1. ZrTaPd₈ (space group No. 65): HSE density of states within about 0.2 eV of the Fermi level 0.628 states/eV per atom